{"compound": "diamond (C)", "system": "substitutional calcium, -1 charge state with 1 unpaired e⁻", "method": "r²SCAN", "shortest Ca–C distance around Ca (×2) [angstrom]": 1.90, "radial force constant k_r between Ca and each of its 2 nearest C neighbours [eV/Å²]": 25.4, "Ca–C distance (3rd to 4th nearest C atoms) [angstrom]": 2.03, "k_stretch(Ca–C) for the 3rd–4th nearest C [eV/Å²]": 20.8}